Computed values

MgPd3Ag (#15) by r2SCAN meta-GGA => average Bader volume of Mg 5.6 Å^3, average Bader volume of Pd 18.5 Å^3, average Bader volume of Ag 17.0 Å^3
Ni31Si12 (P321) by r2SCAN meta-GGA => average Bader volume of Ni 10.8 Å^3, average Bader volume of Si 10.4 Å^3
GaRhO3 (#148) by r2SCAN meta-GGA => average Bader volume of Ga 7.4 Å^3, average Bader volume of Rh 11.6 Å^3, average Bader volume of O 10.6 Å^3
Tl2PuSbSe4 (P2/m) by r2SCAN+rVV10 => average Bader volume of Tl 30.8 Å^3, average Bader volume of Pu 21.7 Å^3, average Bader volume of Sb 22.7 Å^3, average Bader volume of Se 31.8 Å^3
Ba4Sr5Ca3 (#2) by r2SCAN meta-GGA => average Bader volume of Ba 52.0 Å^3, average Bader volume of Sr 48.0 Å^3, average Bader volume of Ca 74.1 Å^3
Ga2SiF6 (#58) by r2SCAN meta-GGA => average Bader volume of Ga 25.4 Å^3, average Bader volume of Si 2.3 Å^3, average Bader volume of F 14.7 Å^3
Ti2GaN (#194) by r2SCAN meta-GGA => average Bader volume of Ti 9.7 Å^3, average Bader volume of Ga 20.8 Å^3, average Bader volume of N 11.3 Å^3
TaFeRu2 (#225) by r2SCAN meta-GGA => average Bader volume of Ta 12.8 Å^3, average Bader volume of Fe 10.8 Å^3, average Bader volume of Ru 17.3 Å^3
CmIBr2 (#12) by r2SCAN+rVV10 => average QTAIM atomic volume of Cm 20.5 Å^3, average Bader volume of I 52.3 Å^3, average Bader volume of Br 40.7 Å^3
AgVSe2 (#57) by r2SCAN meta-GGA => average Bader volume of Ag 24.7 Å^3, average Bader volume of V 10.6 Å^3, average Bader volume of Se 24.7 Å^3
Ag3AuO2 (#166) by r2SCAN meta-GGA => average Bader volume of Ag 20.1 Å^3, average Bader volume of Au 24.6 Å^3, average Bader volume of O 10.9 Å^3
ZrNiZn5 (#123) by r2SCAN meta-GGA => average Bader volume of Zr 14.7 Å^3, average Bader volume of Ni 14.2 Å^3, average Bader volume of Zn 16.0 Å^3
MnCoB (#51) by r2SCAN meta-GGA => average Bader volume of Mn 9.1 Å^3, average Bader volume of Co 10.4 Å^3, average Bader volume of B 8.3 Å^3
Y2Pd3GaAl4 (#115) by r2SCAN meta-GGA => average Bader volume of Y 16.3 Å^3, average Bader volume of Pd 30.1 Å^3, average Bader volume of Ga 22.9 Å^3, average Bader volume of Al 9.8 Å^3
ZrCu6In6 (#71) by r2SCAN meta-GGA => average Bader volume of Zr 17.1 Å^3, average Bader volume of Cu 14.1 Å^3, average Bader volume of In 19.8 Å^3
AgCuInGaTe4 (#82) by r2SCAN+rVV10 => average Bader volume of Ag 25.0 Å^3, average Bader volume of Cu 17.1 Å^3, average Bader volume of In 24.6 Å^3, average Bader volume of Ga 18.2 Å^3, average Bader volume of Te 38.8 Å^3
Sr2IrPtAl4 (#38) by r2SCAN meta-GGA => average Bader volume of Sr 20.4 Å^3, average Bader volume of Ir 41.5 Å^3, average Bader volume of Pt 39.5 Å^3, average Bader volume of Al 14.1 Å^3
CaLa4Te5 (#87) by r2SCAN+rVV10 => average Bader volume of Ca 14.8 Å^3, average Bader volume of La 24.9 Å^3, average Bader volume of Te 43.8 Å^3
Rb3ScU2Se6 (#12) by r2SCAN+rVV10 => average Bader volume of Rb 28.2 Å^3, average Bader volume of Sc 11.5 Å^3, average Bader volume of U 22.8 Å^3, average Bader volume of Se 37.3 Å^3
CsRbBi2O4 (C2) by r2SCAN meta-GGA => average Bader volume of Cs 34.5 Å^3, average Bader volume of Rb 27.3 Å^3, average Bader volume of Bi 26.7 Å^3, average Bader volume of O 17.4 Å^3
Ca3MgPd3 (#63) by r2SCAN meta-GGA => average Bader volume of Ca 15.2 Å^3, average Bader volume of Mg 9.9 Å^3, average Bader volume of Pd 35.1 Å^3
C15H11ClN4 (P-1) by r2SCAN+rVV10 => average Bader volume of C 9.8 Å^3, average Bader volume of H 6.1 Å^3, average Bader volume of N 14.7 Å^3, average Bader volume of Cl 27.3 Å^3
Nb12In3Sb (#47) by r2SCAN meta-GGA => average Bader volume of Nb 17.7 Å^3, average Bader volume of In 20.7 Å^3, average Bader volume of Sb 23.3 Å^3
SrU2S5 (P21/c) by r2SCAN meta-GGA => average Bader volume of Sr 18.4 Å^3, average Bader volume of U 19.0 Å^3, average Bader volume of S 25.5 Å^3